amorphous In-Ga-Zn-O (In:Ga:Zn = 1:1:2), In atom (bonded to 5 O; 3.90 Å from the defect) at an O vacancy holding two H (charge 0; as two H on metals; the missing O was bonded to 2 In and 2 Zn; nearest metals Zn at 1.8 Å, In at 2.2 Å, In at 2.4 Å, Zn at 2.6 Å and Ga at 3.3 Å) by DFT-r2SCAN (remark: such values missed their lab check, which had only other elements; a learned potential made the glass) -> nuclear quadrupole interaction constant C_Q(¹¹⁵In) -213 MHz, quadrupole asymmetry parameter η 0.54